Calculated properties

CaMg2PBi [P3m1] (+3.6% biaxial strain in the (11-20) plane) was studied in PBEsol, where its volume equals 26 Å³/atom. Within HSE06@PBE, ordered Hg0.25Zn0.75Te [P3m1] is found to have a computed smallest direct gap of 1.000 eV. Within rev-vdW-DF2, SiSbI [P3m1] is found to have a density of 5.295 g/cm³, a mean distance to the nearest neighbour of 2.816 Å, a lattice constant a of 4.029 Å, a lattice constant c of 6.175 Å and a mean distance from the Sb site to its 3 nearest neighbours of 2.643 Å. Na2PtO2 [Immm] (+1.2% biaxial strain in the (001) plane) was studied in PBE, where its longest distance from O to its first shell of neighbours equals 2.075 Å and its strain normal to the (001) plane equals -0.809 %. Within TPSS, Hf3Zr3N4O6 [Cm] is found to have an electron effective mass of 1.06 m_e. Within PBE+D3(BJ), WMo3S4Te4 [Pm] (+0.5% equibiaxial strain in (001)) is found to have a density of states within about 0.4 eV of the Fermi level of 0.355 states/eV per atom, an energy relative to the unstrained cell of 0.599 meV/atom and a mean in-plane stress, positive in tension of 0.950 GPa. scandium aluminate [R32] (+1.5% [0001] uniaxial strain) was studied in rev-vdW-DF2, where its computed band gap equals 4.4 eV. Within GW (G0W0 from PBE), cuprite cuprous oxide is found to have a computed smallest direct gap of 1.327 eV. When it is measured, the band gap is 2.17 eV (cubic, 298 K). Within PBEsol, a 2D sheet of MnBi2S4 (under an in-plane biaxial strain of -1%) is found to have a mean distance to the nearest neighbour of 2.641 Å, a height between the outermost atoms of 9.623 Å, a shortest distance from S to its first shell of neighbours of 2.582 Å and a longest distance from S to its first shell of neighbours of 2.684 Å. A 2D sheet of ordered Hf0.5Ti0.5Se2 (+1% uniaxial strain along the shortest lattice vector) was studied in PBE (remark: doubtful), where its density of states within about 0.2 eV of the Fermi level equals 0.130 states/eV per atom. ordered CdSe0.5Te0.5 [P-4m2] (+2% equibiaxial strain in (001)) was studied in PBEsol, where its energy relative to the unstrained cell equals 2.914 meV/atom and its mean in-plane stress, positive in tension equals 0.797 GPa. Within LAK, AgCuZrS3 [Cmcm] (remark: doubtful: it includes the strain energy of another functional's geometry) is found to have a formation energy of -1.0 eV/atom. Within PBEsol, NaLaZr2O6 [Amm2] is found to have a formation energy of -3.3 eV/atom. Within AM05, vanadium carbide [Fm-3m] (lattice parameters set to TiC values) is found to have a density of states within about 0.2 eV of the Fermi level of 0.656 states/eV per atom and a mean Fermi velocity of 4.174 10⁵ m/s. ordered Zr0.75Hf0.25O2 [P-4m2] (-1.5% equibiaxial strain in (110)) was studied in PBEsol, where its computed band gap equals 4.0 eV. Within r2SCAN, Na2Mn2O3F2 [C2/m] is found to have a largest spin moment on one atom of 3.780 μB.